First-principles data

- Nb<sub>6</sub>AsP<sub>5</sub> [C2], neutral point defect V<sub>P</sub> (site 2 of 3), 36-atom supercell, elemental reference states: DFT (PBE) (remark: doubtful) formation energy 4.13 eV
- TaSi<sub>2</sub> [P3<sub>2</sub>12], neutral point defect V<sub>Ta</sub>, in the tantalum-rich limit, using a cell of 27 atoms: MACE-MPA-0 (machine-learned potential) formation energy 3.40 eV